At the rev-vdW-DF2 level, an ordered monolayer of the carboxylic acid C7H6O2 (R-COOH → RCOO* + H*, R = phenyl, H* on a surface anion) on uncovered (110) surface of GeO2 with the rutile structure (molecular coverage 3.74 nm⁻², 2 per periodic cell) (remark: this kind of calculation missed its lab check; sensitive to the slab's thickness; such tilts were far too large) shows an average tail tilt angle from the surface normal of 22.5 deg.

According to HSE06 on r2SCAN geometries, an O atom (bonded to 3 In at 2.10 to 2.19 Å) in amorphous oxide of In and Ga in the atomic ratio 2:1 (defect-free, melt-quenched sample 4) (remark: such values missed their lab check; a learned potential made the glass) has an electric quadrupole coupling constant C_Q of the O-17 nucleus of 4.96 MHz.

At the LC-ωPBE-D3(BJ)/SMD//B3LYP-D4 level, the NH3-assisted Ge-Si hydrolysis step in aqueous etching of SiGe (modeled by the GeH2(OH)-SiH3 cluster) (plus 3 explicit H2O, etchant conc. 1 M, proceeding associatively on a path other than the lowest found) (remark: this method missed its lab check; ωB97M-V's barriers for Ge and SiGe are far above those from measured etch rates) shows a Gibbs free energy barrier at 25 °C (largest rise from the reactants or any preceding minimum) of 136.6 kJ mol⁻¹.

At the HSE06 on r2SCAN geometries level, an O atom (bonded to 1 In and 3 Zn; 3.86 Å from the defect) at interstitial H (charge +1; as a hydroxyl; nearest metals Zn at 2.4 Å, Zn at 2.5 Å, In at 2.6 Å, In at 2.7 Å and In at 2.7 Å) in amorphous oxide of In and Zn in the atomic ratio 1:3 (remark: such values missed their lab check; a learned potential made the glass) shows an electric quadrupole coupling constant C_Q of the O-17 nucleus of 2.17 MHz.

At the rev-vdW-DF2 level, SiF3N(CH3)2 adsorbed on Co/Si-terminated CoSi2(110) (remark: this method missed its lab check) shows an adsorption energy ΔE_ads (exothermic negative) of -0.58 eV and a formation energy referenced to gas-phase CH4, NH3, SiH4, HF and H2 of -3.15 eV.

At the PBEsol on HSE06 geometries level, the (Zr_Al–Ti_Al) defect complex in wurtzite aluminum nitride (charge -1, spin 1/2, about Cs symmetry, nucleus: Al with 4 N at 1.87 to 1.88 Å, 2.83 Å from the atom with the most spin, mean of 2 alike) (remark: the ground state is unsure) shows a ²⁷Al C_Q of -3.23 MHz and a Voronoi spin population of the atom of 0.036 electrons.

At the rev-vdW-DF2 level, solid Mg(C2H12B2N)2(thf) (C2H12B2N has SMILES [BH3-][N+]([BH3-])(C)C) (molecular crystal, space group Cc, Z = 2×2 in the conventional C-centred cell) (remark: this method missed its lab check on differences between like compounds; probably too high, as the crystal has no thermal expansion or disorder) shows a Δ_subS at 298 K and 1 bar of 228 J/(mol K).

At the r2SCAN + transition-state theory with a kT/h prefactor level, an intact Al–O bond close to the Al2O3/GaN(0001) interface (1.1 Å into the amorphous Al2O3 from interface 2, the N face, (000-1), of GaN against Al2O3, total charge 0, reaction: Al-O + H2 → Al-H + H-O) (remark: one path at one site in one model; not checked against measurements) shows an order of magnitude, log10(k/s⁻¹), of the forward rate with zero-point vibrational energy correction at 125 °C of -10.0, an order of magnitude, log10(k/s⁻¹), of the forward rate with zero-point vibrational energy correction at 400 °C of -0.4, a log10 of the backward rate constant in s⁻¹, including ZPE correction, at 125 °C of 9.3 and a log10 of the backward rate constant in s⁻¹, including ZPE correction, at 400 °C of 11.0.

According to DFT-LDA, HfO2 (polar orthorhombic Pca2₁) doped with Lu on 6.25% of the cation sublattice and charge-balanced by vacancies on 1.56% of O sites ((001) film, -2% biaxial strain, Hf30Lu2O63 SQS cell, single domain, axis 1 = long axis, axis 3 ∥ P (fluorite reference)) (remark: not checked against measurements) has an e33 of -0.85 C/m2, an e31 of -0.52 C/m2, an e32 of -1.36 C/m2, an e15 of 0.06 C/m2 and an e24 of 0.82 C/m2.

At the RPBE//r2SCAN+rVV10 level, the reaction Ga* + 3 F* + 3 Hacnac(g) → Ga vacancy + Ga(acnac)3(g) + 3 HF(g) (acnac = 4-iminopent-2-en-2-olate) at a top Ga atom (originally bonded to 5 F) on GaF3(01-12), fivefold site (surface unit cell of 2.01 nm²) (remark: r2SCAN+rVV10 missed its lab check on which materials etch) shows a total reaction energy per atom removed of 2.61 eV.

According to r2SCAN+rVV10//rev-vdW-DF2, SiH3N(CH3)2 adsorbed on Si-terminated MnP-type RhSi(011) (axes b < a < c) precovered with 3.8 N(CH3)2 per nm² (1.58 nm² surface supercell) (remark: the same calculation in rev-vdW-DF2 missed its lab check on clean surfaces; an adsorbed state may be short-lived; it may split as it lands; it binds differently on the clean surface) has a change in E_ads with respect to the pristine surface (positive = less strongly bound) of 1.57 eV.

According to rev-vdW-DF2, an ordered monolayer of the amine C12H27N (R-NH2 → RNH2*, R = dodecyl) on uncovered (110) surface of TiO2 with the rutile structure (molecular coverage 2.61 nm⁻², 1 per periodic cell) (remark: not checked against measurements; sensitive to the slab's thickness) has a reaction energy per molecule relative to the uncoated surface and gas-phase molecules (negative = favorable) of -2.28 eV and an areal reaction energy ΔE/A (uncoated surface and gas as reference, ΔE < 0 favorable) of -6.0 eV/nm².

At the harmonic transition-state theory on r2SCAN+rVV10//rev-vdW-DF2 level, N2_ads → 2 N_ads on Ir(211) (NH precoverage = 9.1 nm⁻²) (1.09 nm² surface supercell) (remark: the same calculation in rev-vdW-DF2 missed its lab check on clean surfaces' barriers; the barrier may be too high, as the path starts above the reactants' lowest state) shows a log₁₀(k_−1/s⁻¹), reverse step, per site with θ = 1 for each reacting adsorbate, T = 300 °C of 4.5 and a log10 of the reactive sticking probability at 300 °C, assuming no blocking by the layer of -22.1.

According to r2SCAN+rVV10, non-polar orthorhombic (Pbcn) HfO2 with Al on 6.25% of the cation sites and V on 6.25% of the cation sites (stress-free, one quasi-random Hf28Al2V2O64 cell) has an effective coordination number of O of 2.8 and a mean O bond length of 2.037 Å.

At the LAK on r2SCAN geometries level, an O atom (bonded to 1 In, 1 Ga and 1 Zn; 2.72 Å from the defect) at an O vacancy with one H 2.1 Å away (charge -1; as H on metal; the missing O was bonded to 3 In; the metals nearest to the vacant site are In at 1.8 Å, In at 2.1 Å, In at 2.5 Å, In at 3.7 Å and In at 3.7 Å) in amorphous phase of In-Ga-Zn-O with 3:1:2 cation stoichiometry (remark: such values missed their lab check; a learned potential made the glass; the structure isn't a minimum in HSE06; it may ionize in a larger cell; metals trap two of the electrons, and in HSE06 such forms are almost never as stable as charge +1) shows an electric quadrupole coupling constant C_Q of the O-17 nucleus of -4.75 MHz.

At the PBE0-D3(BJ)//ωB97X-D3(BJ) level, the gas-phase dissociative ionization e⁻ + ScCl3(py) → ScCl2(py)⁺ + Cl + 2 e⁻ (py: pyridine) (remark: not checked against measurements) shows a thermochemical threshold at 0 K of 10.93 eV.

According to BEEF-vdW on rev-vdW-DF2 geometries, an ordered monolayer of the carboxylic acid C13H23F3O2 (R-COOH → RCOO* + H*, R = 12,12,12-trifluorododecyl, H* on a surface anion) on uncovered (110) surface of SnO2 with the rutile structure (molecular coverage 3.11 nm⁻², 2 per periodic cell) (remark: not checked against measurements; sensitive to the slab's thickness) has a reaction energy per molecule relative to the uncoated surface and gas-phase molecules (negative = favorable) of -2.89 eV.

According to r2SCAN ΔSCF, a W atom (bonded to 1 O at 2.04 Å and 10 W at 2.71 to 3.18 Å; bonded to the added O; 4.4 Å into the electrode from the electrode's other outer plane) at interstitial O (3.5 Å into the electrode from the electrode's outer plane) in a stack of monoclinic-phase HfO2(010) capacitor with W(110) electrodes and 5.6 excess O atoms per nm² (remark: atoms' shifts narrowly missed their lab check; one small model of the interface) has a W 4f7/2 core-electron binding energy (CEBE) from the Fermi level, with one-line calibration to experiment of 31.32 eV and a W 4f binding energy shift with respect to the average peak position within the electrode without the defect of 0.22 eV.

At the r2SCAN+rVV10 level, the reaction OH* → O* + H* (ligand's decomposition on a metal; following H2O → OH* + H) on bare Pt(111) facet (surface cell area 1.07 nm²) (remark: not checked against measurements; its electronic state is in doubt) shows a forward activation energy of 1.07 eV and an E_a,rev of 0.85 eV.

According to r2SCAN+rVV10 on r2SCAN geometries, molybdenum interstitial in amorphous MgSiO3 (total cell charge 0, mean over cells of the lowest-energy site) (remark: not checked against measurements; a learned potential made the glass) has a heat of solution relative to bulk Mo of 3.96 eV and an insertion energy relative to an isolated Mo atom of -2.03 eV.

At the PBEsol ΔSCF on r2SCAN+rVV10 geometries level, a C atom (in C4H13N2OTi; bonded to 3 H and N; one of 4 alike) of the adsorbed product of the step O-Ti(NMe2)3* + H2O → O-Ti(NMe2)2(OH)* + HNMe2 (earlier: Ti(NMe2)4 binds at O-H and loses NMe2 as HNMe2) on (0001) face of hexagonal-phase La2O3 after hydroxylation, with OH at an areal density of 10.0 nm⁻² (surface coverage 0.83 nm⁻²) (remark: not checked against measurements; one of several forms of this termination; the surface is metastable, as it has a lower form; the product may have lower forms; a little less sure, as it converged slowly) shows a ΔBE(C 1s) referenced to C with 3 H neighbors and one N neighbor in gaseous Ti(NMe2)4, 8-atom average of -1.42 eV.

According to HSE06 on r2SCAN+rVV10 geometries, ferroelectric orthorhombic (Pca2_1) Hf0.5Zr0.5O2 with 1.56% uncompensated oxygen vacancies (per O site) (in-plane lattice fixed to the polar phase's (001) plane at +2% biaxial strain, most stable orientation of this phase, one Hf16Zr16O63 special quasirandom structure) (remark: not checked against measurements) has an E_HOMO − E_HOMO(polar Pca2_1 film), anion-aligned of -0.02 eV and an E_CBM − E_CBM(polar Pca21 film), aligned at the anions of -0.02 eV.

At the r2SCAN+rVV10 level, iPrOH adsorbed on fluorinated monoclinic ZrO2(-111), with 18.0 F per nm² (non-dissociative adsorption, θ = 0.75 nm⁻²) (remark: not checked against measurements; the surface is metastable, as it has a lower form; a bond of the surface opens) shows an adsorbate binding energy E_b (more negative = stronger binding) of -1.46 eV.

According to rev-vdW-DF2, 3MS on a bare Cu(100) slab (non-dissociative adsorption, θ = 0.99 nm⁻²) has a shortest interfacial H-Cu bond, adsorbate H to substrate Cu of 1.74 Å.